{"compound": "non-crystalline InGaZnO4 formed by cooling at 3 kelvin per picosecond", "system": "O atom (bonded to 1 In and 3 Zn; 2.88 Å from the defect) at interstitial H (charge -1; as a hydroxyl; nearest metals Zn at 2.2 Å, In at 2.6 Å, Ga at 2.6 Å, In at 2.7 Å and In at 2.8 Å)", "method": "DFT-r2SCAN", "remark": "not checked against measurements; a learned potential made the glass; metals trap two of the electrons, and in HSE06 such forms are almost never as stable as charge +1; includes a lasting rearrangement of the glass; without the cell's charged background, about 0.2 eV higher per unit of positive charge; with the core hole its sign may differ", "initial-state contribution to the O 1s binding energy shift from the average over O atoms in the defect-free film [eV]": -0.15, "initial-state O 1s core-level binding energy shift relative to the same atom in the defect-free structure [eV]": 0.18}